{"formula": "intermetallic Pd4AgSn", "sg": "C2/m", "case": "(100) facet, 16.8 Å thin film", "xc": "HSE06", "calculated band-gap energy [eV]": 0.00}
{"formula": "Ti2MoN3 (titanium molybdenum nitride)", "sg": "P4/mmm", "xc": "LDA", "remark": "doubtful: it includes the strain energy of another functional's geometry", "alloy formation enthalpy from the Pm-3m parent compounds MoN and TiN [meV atom⁻¹]": -18.65}
{"formula": "CuIn5S4Se4", "sg": "P-42m", "case": "neutral S-on-Se antisite, 28-atom cell, from the pure elements", "xc": "PET-OMat-S (machine-learned potential)", "ΔEf [eV]": -0.04}
{"formula": "Na2Pd3O4 (sodium palladium oxide)", "sg": "Immm", "case": "substitutional Fe on the Pd site (FePd) (site 2 of 2), 1-in-12 replacement", "xc": "PBEsol", "substitutional energy [eV]": -0.44}
{"formula": "YHfSb", "sg": "P4/nmm", "xc": "LDA", "remark": "without LO-TO splitting", "maximum zone-center phonon frequency (no LO-TO splitting) [cm^-1]": 189}
{"formula": "Cs2ThI6 (cesium thorium iodide)", "sg": "P-3m1", "case": "(10-10) facet, 14.5 Å thin film", "xc": "r²SCAN", "ionization potential [eV]": 5.86}
{"formula": "ordered InTe0.375Se0.5S0.125", "sg": "Pm", "case": "neutral O at an interstitial site (O_i), 32-atom cell, chemical potentials of the pure elements", "xc": "MS1", "remark": "doubtful: it includes the strain energy of another functional's geometry", "ΔEf [eV]": -1.61}
{"formula": "TaW3S5Se3", "sg": "P3m1", "case": "substitutional Sb on the W site (SbW) (site 1 of 3), 1-in-9 replacement", "xc": "r2SCAN+D3(BJ)", "a [Å]": 3.312, "unit-cell edge length c [Å]": 25.02, "avg. dopant–NN distance (6 neighbors) [Å]": 2.619, "per-atom volume change ΔV/V0 [%]": 2.834}
{"formula": "Al5P2As3", "sg": "C2", "case": "(100) surface, 8.8 Å film", "xc": "vdW-DF-cx", "electron affinity (EA) [eV]": 4.65}
{"formula": "In6P2AsSb3", "sg": "Pmm2", "case": "neutral As-on-P antisite (site 2 of 2), 24-atom cell, from the pure elements", "xc": "PBEsol", "ΔEf [eV]": -0.06}
{"formula": "Sr2NiCuP2", "sg": "P-6m2", "case": "(11-20) surface, 4.0 Å film", "xc": "HSE06", "remark": "doubtful", "calculated band-gap energy [eV]": 0.31}
{"formula": "Ga4As3Bi", "sg": "P-43m", "xc": "LDA", "volume per atom [Å^3/atom]": 24.6}
{"formula": "InGa3N2As2", "sg": "R3m", "xc": "PET-MAD-S 1.6 (machine-learned potential)", "isotropic shear modulus μ (Hill approximation) [GPa]": 35.62, "Young's modulus (Voigt–Reuss–Hill average) [GPa]": 93.98, "C11 [GPa]": 114.7, "C12 [GPa]": 56.83, "C13 [GPa]": 65.16, "C33 [GPa]": 206.4}
{"formula": "Sc3AsS2", "sg": "P-3m1", "case": "(10-10) surface, 9.6 Å film", "xc": "HSE06", "calculated band-gap energy [eV]": 0.00}
{"formula": "VGeO4", "sg": "I4_1md", "xc": "LDA", "remark": "doubtful: it includes the strain energy of another functional's geometry", "formation energy per atom [eV atom⁻¹]": -2.33}
{"formula": "Co9B2Si4", "sg": "I-42m", "case": "neutral Co monovacancy (VCo) (12-fold site), supercell of 30 atoms", "xc": "LDA", "DOS near EF (about ±0.4 eV) [states/eV per atom]": 0.855, "spin polarization near EF [%]": -18.18, "total spin moment ms of the cell [Bohr magnetons]": 5.511, "largest local magnetic moment (spin contribution) [Bohr magnetons]": 0.557}
{"formula": "intermetallic YScPd2", "sg": "Fm-3m", "case": "neutral Sc monovacancy (VSc), supercell of 32 atoms", "xc": "OFR2", "DOS near EF (about ±0.4 eV) [states/eV per atom]": 0.617}
{"formula": "intermetallic MgSc5Ir4", "sg": "P4/mmm", "case": "(101) facet, 12.3 Å thin film", "xc": "r²SCAN", "DOS near EF (about ±0.2 eV) [states/eV per atom]": 0.496}
{"formula": "NbAu2", "sg": "Cmcm", "case": "Cu substituting for Au, 1 in 24", "xc": "PBEsol", "DOS near EF (about ±0.4 eV) [states/eV per atom]": 0.641}
{"formula": "In3Ga3PAs5", "sg": "Pm", "case": "substitutional Sn on the In site (SnIn) (next to 2 As and 2 P), 1-in-6 replacement", "xc": "AM05", "calculated E_gap (HOMO-LUMO) [eV]": 0.000}
{"formula": "Hf4O (hafnium oxide)", "case": "(010) film, ~14 Å thick, outermost Hf replaced by Zr", "xc": "HSE06", "calculated band-gap energy [eV]": 0.00}
{"formula": "La2Cl5At", "sg": "Pm", "case": "neutral interstitial At (At_i), supercell of 32 atoms", "xc": "PBEsol", "remark": "doubtful", "calculated max. energy gap near EF [eV]": 0.916}
{"formula": "CrGe2 (chromium germanide)", "sg": "Pnma", "xc": "HSE12", "DOS near EF (about ±0.4 eV) [states/eV per atom]": 0.052}
{"formula": "intermetallic Ca2PdAl3", "sg": "P6_3/mmc", "case": "(10-10) facet, 14.5 Å thin film", "xc": "r²SCAN", "work function [eV]": 2.93}